Calculated properties

When orthorhombic AgLa3O5 (space group Pnma, no. 62) is calculated with r2SCAN, the volume is 16.8 Å³/atom.